First-principles data

## tungstenite (WS2) in P63/mmc, hexagonal, N–Ta complex (N_{S}–Ta_{W}), 2H polytype, at the measured lattice, charge 0, Cs symmetry, local vibrational mode: the 3rd highest of 4
DFT-r2SCAN results
isotopic shift in harmonic frequency on replacing the defect's ¹⁴N with ¹⁵N: -19.0 1/cm